Calculated properties

Compound & Symmetry & Functional & Result \\
\hline
Rh2CoGa & P4/mmm & r²SCAN & volume magnetization μ$_{0M}$ 0.69 T; spin polarization of the density of states at the Fermi level -74 % \\
Ba3Mn2WO9 & P-3m1 & r2SCAN+U & volume magnetization μ$_{0M}$ 0.47 T; spin polarization of the density of states at the Fermi level 100 % \\
Ta$_2$VB$_6$ & P6/mmm & r²SCAN & volume magnetization μ$_{0M}$ 0.18 T; spin polarization of the density of states at the Fermi level 21 % \\
K$_2$CrSnBr$_6$ & P2$_1$/c & r2SCAN+U+rVV10 & volume magnetization μ$_{0M}$ 0.15 T \\
EuYF$_5$ & C2/c & r²SCAN & volume magnetization μ$_{0M}$ 0.86 T \\
NiPdPtGa & Pmmm & r²SCAN & volume magnetization μ$_{0M}$ 0.19 T; spin polarization of the density of states at the Fermi level -62 % \\
Ni$_5$Pd$_7$ & C2/m & r²SCAN & volume magnetization μ$_{0M}$ 0.49 T; spin polarization of the density of states at the Fermi level -67 % \\
EuSn & Cmcm & r²SCAN & volume magnetization μ$_{0M}$ 1.29 T; spin polarization of the density of states at the Fermi level 80 % \\